A (100)-oriented surface of YSc4N5 (yttrium scandium nitride) (I4/m, tetragonal) (3.6 Å film) was studied in DFT-LDA, where its ionization potential equals 3.88 eV.